Computed values

Within r2SCAN, a H–vacancy defect pair (H(i)–V(N)) in BN (space group #216) (charge +1, nearly C3v symmetry, local vibrational mode: the only one, mainly a stretch of B-H) is found to have a change in harmonic wavenumber upon deuteration at the defect's H site of -583.4 1/cm, a ν(H)/ν(D) (harmonic, H → D at the defect) of 1.362 and a Δω_harm (¹¹B → ¹⁰B, one B at 1.22 Å from the defect H atom) of 6.9 1/cm. Within r2SCAN, a N–B defect pair (N(i)–B(Ga)) in GaN (charge 0, Cs symmetry, local vibrational mode: the 7th highest of 10, in a phonon gap) (remark: its lab check passed, but had no case like this) is found to have a harmonic ¹⁴N → ¹⁵N isotope shift for the defect N atom of -4.2 1/cm and a Δω_harm (¹¹B→¹⁰B at defect B) of 1.7 1/cm. Within r2SCAN, a Re–N defect pair (ReW–NSe) in 2H-WSe2 (2H polytype, at the measured lattice, charge 0, Cs symmetry, local vibrational mode: the 3rd highest of 4, mainly a stretch of Re-N) is found to have a harmonic ¹⁴N → ¹⁵N isotope shift for the defect N atom of -18.0 1/cm. A N–Be defect pair (NAs–BeGa) in GaAs (charge -1, C3v symmetry, local vibrational mode: the highest of 4, shared by the defect's N and Be) was studied in r2SCAN, where its harmonic ¹⁴N → ¹⁵N isotope shift for the defect N atom equals -10.1 1/cm. A Si–Mg defect pair (SiIn–MgIn) in bixbyite In2O3 (charge 0, C1 symmetry, local vibrational mode: the 3rd highest of 6 found about its light atoms) was studied in r2SCAN (remark: its lab check passed, but had no case like this; the structure may be metastable in r2SCAN; further local modes may be missing), where its isotopic shift Δν in the harmonic approximation (³⁰Si relative to ²⁸Si at the Si atom of the defect) equals -7.9 1/cm and its harmonic isotopic shift on replacing ¹⁶O with ¹⁸O at a site 1.69 Å from the defect's Si equals -21.3 1/cm. C on N's site next to Y on Al's site in wurtzite AlN (space group P63mc) (charge +3, C1 symmetry, local vibrational mode: the only one, mainly a stretch of N-C) was studied in r2SCAN (remark: the structure may be metastable in r2SCAN), where its harmonic vibrational frequency shift on substituting ¹³C for the defect's ¹²C equals -24.9 1/cm and its change in harmonic vibrational frequency upon ¹⁵N labeling of one ¹⁴N located 1.40 Å from the C of the defect equals -14.5 1/cm. Within r2SCAN, a N–N defect pair (NO–NO) in ZnO (charge -1, Cs symmetry, local vibrational mode: the highest of 3, shared by the defect's N and N) (remark: its lab check passed, but had no case like this; may lie within the host's longitudinal optical band) is found to have a ¹⁴N → ¹⁵N isotope shift of the harmonic frequency with both defect N atoms substituted of -15.8 1/cm. Within r2SCAN, a W–N defect pair (WMo–NS) in 2H-MoS2 (2H polytype, at the measured lattice, charge 0, Cs symmetry, local vibrational mode: the 2nd highest of 3) is found to have a harmonic ¹⁴N → ¹⁵N isotope shift for the defect N atom of -17.7 1/cm. A Si–C defect pair (SiAl–CAs) in AlAs (charge 0, C3v symmetry, local vibrational mode: the 5th highest of 5 found about its light atoms, in a phonon gap) was studied in r2SCAN (remark: its lab check passed, but had no case like this; further local modes may be missing), where its isotopic shift Δν in the harmonic approximation (³⁰Si relative to ²⁸Si at the Si atom of the defect) equals -2.0 1/cm and its harmonic vibrational frequency shift on substituting ¹³C for the defect's ¹²C equals -0.9 1/cm. Within r2SCAN, a Sr–Si defect pair (SrZr–SiZr) in baddeleyite (ZrO2) (charge -2, C1 symmetry, local vibrational mode: the highest of 3, mainly a stretch of O-Si) (remark: its lab check passed, but had no case like this; the structure may be metastable in r2SCAN) is found to have an isotopic shift Δν in the harmonic approximation (³⁰Si relative to ²⁸Si at the Si atom of the defect) of -12.6 1/cm and a harmonic isotopic shift on replacing ¹⁶O with ¹⁸O at a site 1.61 Å from the defect's Si of -28.6 1/cm. Within r2SCAN, Ta on Hf's site next to interstitial H in HfO2 (space group Pca21) (charge -1, C1 symmetry, local vibrational mode: the highest of 3, mainly a stretch of Ta-H) is found to have a change in harmonic wavenumber upon deuteration at the defect's H site of -487.5 1/cm and a ν(H)/ν(D) (harmonic, H → D at the defect) of 1.404. Within r2SCAN, a Si–Hf defect pair (SiY–HfY) in cubic Y2O3 (space group #206) (charge -1, C1 symmetry, local vibrational mode: the highest of 2 found about its light atoms, mainly a stretch of O-Si) (remark: its lab check passed, but had no case like this) is found to have an isotopic shift Δν in the harmonic approximation (³⁰Si relative to ²⁸Si at the Si atom of the defect) of -6.7 1/cm and a harmonic isotopic shift on replacing ¹⁶O with ¹⁸O at a site 1.71 Å from the defect's Si of -25.7 1/cm. Within r2SCAN, a vacancy–P defect pair (VSi–PSi) in 4H-SiC (4H polytype, charge -2, C1 but nearly Cs symmetry, local vibrational mode: the 3rd highest of 3 found about its light atoms, mostly of atoms other than the defect's P, in a phonon gap) (remark: its lab check passed, but had no case like this) is found to have a Δν_harm (¹²C→¹³C, one C at 1.86 Å from defect P) of -17.5 1/cm.